Simulation summary

## amorphous InGaZnO4 (cooled at 270 K/ps), nearest metal to an H on metal at an O vacancy holding two H (charge 0)
LAK ΔSCF on r²SCAN geometries results
remark: not checked against measurements; a learned potential made the glass; some sites include a lasting rearrangement of the glass
Zn 2p core-level shift (CLS) from the mean Zn 2p BE of the defect-free film, maximum across the 5 sites that are Zn: 0.31 eV
dispersion (1 s.d.) of zinc 2p core-level shifts among the 5 such sites occupied by zinc: 0.11 eV